A15 Mo3Sn [Pm-3n], Ir substituting for Sn, 1 in 8 / vdW-DF3-opt1 / average DOS within approximately ±0.4 eV of the Fermi level: 0.636 states/eV per atom
Cu2In [Fd-3m, #227] / HSE12s (remark: doubtful) / average DOS within approximately ±0.4 eV of the Fermi level: 0.226 states/eV per atom
AlRu4Ti3 [Pmmm, #47], iron-for-ruthenium substitution (Fe_Ru) (next to 4 Al and 4 Ti), 1 in 16 / DFT-r2SCAN / average DOS within approximately ±0.4 eV of the Fermi level: 0.408 states/eV per atom
MoSe8V3 [Pm, #6], neutral vanadium vacancy (Vac_V) (site 1 of 3), 24-atom cell / DFT-r2SCAN / average DOS within approximately ±0.4 eV of the Fermi level: 0.346 states/eV per atom / spin polarisation near the Fermi level: 10.06 % / total magnetization of the cell: 2.445 μ_B / maximum spin magnetic moment on a single atom: 1.029 μ_B
Ba5Ca5Sr2 [C2/m, #12] / DFT-r2SCAN / average DOS within approximately ±0.4 eV of the Fermi level: 1.397 states/eV per atom
Co2IrRu2 [Cm, #8] / DFT-HSE06 / average DOS within approximately ±0.4 eV of the Fermi level: 0.550 states/eV per atom / spin polarisation near the Fermi level: -10.55 % / maximum spin magnetic moment on a single atom: 2.217 μ_B
Mg6VFeO8 [P4/mmm] / optB86b-vdW / average DOS within approximately ±0.4 eV of the Fermi level: 0.301 states/eV per atom / spin polarisation near the Fermi level: -14.85 % / maximum spin magnetic moment on a single atom: 3.330 μ_B
Al6CoCu2Rh [P3m1, #156], neutral cobalt-on-aluminum antisite (Co_Al) (next to 6 Al, 4 Cu and 1 Rh), 30-atom cell / WC / average DOS within approximately ±0.4 eV of the Fermi level: 0.473 states/eV per atom / spin polarisation near the Fermi level: -12.59 % / total magnetization of the cell: 1.681 μ_B / maximum spin magnetic moment on a single atom: 1.376 μ_B